Simulation summary

Within PBEsol, TaV₂Ge₂ (P4/mbm) (+1% uniaxial strain along [100]) is found to have a density of electronic states g(E) within roughly 0.2 eV on either side of the Fermi level of 0.815 states/eV per atom, a total energy per atom referenced to zero strain of -1.146 meV atom⁻¹ and a uniaxial stress (+ tensile, − compressive) of -0.119 GPa.